{"compound": "SiSn", "space_group": "P-6m2, hexagonal", "system": "biaxially strained by +0.75% in the (0001) plane", "method": "hybrid DFT (HSE06)", "calculated band gap [eV]": 0.59}
{"compound": "CdPb2S2Se", "space_group": "I4/mmm", "method": "DFT (PBEsol)", "calculated band gap [eV]": 0.00}
{"compound": "YZnSn intermetallic", "space_group": "P6_3/mmc, hexagonal", "method": "DFT (r2SCAN)", "calculated band gap [eV]": 0.00}
{"compound": "calcia", "system": "+1.6% strain along [111], no Poisson relaxation", "method": "rev-vdW-DF2", "calculated band gap [eV]": 3.65, "lab value": "unstrained CaO (Fm-3m): band gap 6.9 eV (direct, optical)"}
{"compound": "rock-salt caesium chloride", "method": "DFT (PBEsol)", "calculated band gap [eV]": 4.88, "lab value": "CsCl (CsCl type, Pm-3m): band gap 8.3 eV (mostly low-temperature values)"}
{"compound": "scandium aluminum nitride (ScAlN2)", "space_group": "P-4m2, tetragonal", "system": "+1.5% (100) biaxial strain, out-of-plane dimension fixed", "method": "HSEsol", "calculated band gap [eV]": 3.37}
{"compound": "rock-salt NaF", "space_group": "Fm-3m", "method": "DFT (PBE)", "calculated band gap [eV]": 6.02, "lab value": "band gap 11.6 eV (NaCl structure)"}
{"compound": "alpha-hexaboron monoxide", "method": "PBEsol+D3(BJ)", "calculated band gap [eV]": 1.85}